First-principles data

Formula & Symmetry & Case & Functional & Remark & Result \\
\hline
Sc3Au2Ga4 & C2/m & Ga-site Ge (next to 1 Au and 2 Ga), 1 in 16 & SevenNet-l3i5 (machine-learned potential) & - & substitution energy 0.02 eV \\
SnGe9Si6 & R3m & neutral Ge vacancy (site 8 of 9), 48-atom cell, from the pure elements & WC & doubtful: it includes the strain energy of another functional's geometry & defect formation energy 2.22 eV \\
skutterudite LaRu4As12 & - & Ru-site Pt, 1 in 8 & GGA-PBEsol & - & density of states within about 0.4 eV of the Fermi energy 0.165 states/eV per atom \\
InCdTiCl6 & P312 & - & HSEsol & - & calculated electronic band gap 2.42 eV \\